- rutile PtO2(221) surface (space group P4_2/mnm, No. 136): r²SCAN electron work function 6.48 eV